Computed values

1. trigonal Ge₃SSeTe(112̄0) surface (P3m1), film 9.9 angstroms in thickness: PBEsol E_vac − E_VBM 4.68 eV
2. tetragonal copper sulfide (Cu₂S) (P4₃2₁2), (001) slab, film 13.0 angstroms in thickness: PBEsol E_vac − E_VBM 4.57 eV
3. Al2GaB3N3P3 (P31m), (10-10) surface, 4.8 Å film: PBE0@PBE E_vac − E_VBM 6.33 eV
4. wurtzite CdO (P63mc), (10-10) surface, 6.2 Å film: PBE E_vac − E_VBM 5.84 eV
5. orthorhombic gallium aluminum phosphide (Ga₄AlP₅) (Imm2), (100) slab, film 7.8 angstroms in thickness: SCAN E_vac − E_VBM 5.75 eV
6. Mo₄S₆TeSe, nanosheet: HSE06@PBE (remark: doubtful) E_vac − E_VBM 6.10 eV
7. InSbTe₃, nanosheet: r²SCAN E_vac − E_VBM 5.08 eV
8. chalcopyrite CuGaSe2 (I-42d), (110) surface, 4.0 Å film: LDA E_vac − E_VBM 5.70 eV
9. MgZn2O3, (010) film, about 15 Å thick ({110} on the underlying cubic axes): PBE E_vac − E_VBM 6.09 eV
10. BN, neutral N-on-B antisite in a sheet, 32-site supercell: PBEsol E_vac − E_VBM 4.56 eV
11. monoclinic ZrO₂(010) surface, film 7.8 angstroms in thickness: PBE E_vac − E_VBM 3.68 eV
12. MgZnHF3 (Cmcm), (110) surface, 4.5 Å film: PBEsol E_vac − E_VBM 8.03 eV
13. rhombohedral MgCdSTe(112̄0) surface (R3m), film 4.3 angstroms in thickness: PBEsol E_vac − E_VBM 6.03 eV
14. B3 AlAs(110) surface, film 12.0 angstroms in thickness: r²SCAN E_vac − E_VBM 5.62 eV; vs observed: AlAs (F-43m): ionisation energy = 6 eV
15. monoclinic Ga₂S₃(010) surface (Cc), film 12.6 angstroms in thickness: PBE0@PBE E_vac − E_VBM 7.52 eV
16. diamond (C), (111) slab, 14.4 Å film with H-terminated surfaces: PBEsol E_vac − E_VBM 3.48 eV